Computed values

We ran r2SCAN+SOC on a Hf2Nb3TiC6(100) slab (C2/m) (14.3 Å film) (remark: doubtful: it includes the strain energy of another functional's geometry) and found that its specific surface energy is 3.6 J/m².
We ran PBEsol on the (100) surface of Sr2Ag2Ge (C2/c) (9.8 Å film) and found that its specific surface energy is 0.7 J/m².
We ran HISS on a Pd5Sn2(110) slab (Ibam) (11.5 Å film) (remark: doubtful: it includes the strain energy of another functional's geometry) and found that its specific surface energy is 1.2 J/m².
We ran r2SCAN+SOC on the (001) surface of RhPt8Al2 (C2/m) (17.7 Å film) (remark: doubtful: it includes the strain energy of another functional's geometry) and found that its specific surface energy is 1.9 J/m².
When the (110) surface of MgY2Sc (P4/mmm) (12.4 Å film) is calculated with r2SCAN+rVV10 (remark: doubtful: it includes the strain energy of another functional's geometry), the specific surface energy is 1.1 J/m².
When a TiRu3P2(010) slab (Pmc21) (13.6 Å film) is calculated with vdW-DF3-opt2 (remark: doubtful: it includes the strain energy of another functional's geometry), the specific surface energy is 2.5 J/m².
When a Nb2MoGa2(100) slab (P4/mbm) (10.1 Å film) is calculated with HISS (remark: doubtful: it includes the strain energy of another functional's geometry), the specific surface energy is 2.9 J/m².
We ran r2SCAN on a NaO2Br(010) slab (P21/c) (17.0 Å film) and found that its specific surface energy is 0.2 J/m².
We ran PBEsol on a BaNCOI(001) slab (Pnma) (5.9 Å film) and found that its specific surface energy is 0.2 J/m².
When the (100) surface of Ti3B4 (Immm) (6.0 Å film) is calculated with PET-OMat-S (machine-learned potential), the specific surface energy is 3.4 J/m².
When a SrMoF6(110) slab (I4/m) (13.0 Å film) is calculated with SevenNet-0 (machine-learned potential), the specific surface energy is 0.3 J/m².
We ran r2SCAN+rVV10 on a ScIrCoIn(110) slab (F-43m) (4.4 Å film) and found that its specific surface energy is 1.6 J/m².